{"formula": "zircon-type YAsO4", "xc": "DFT-r2SCAN", "ε_inf": 3.34, "lowest zone-center optical phonon frequency [1/cm]": 94, "highest phonon frequency at Γ with the non-analytical term correction [1/cm]": 933}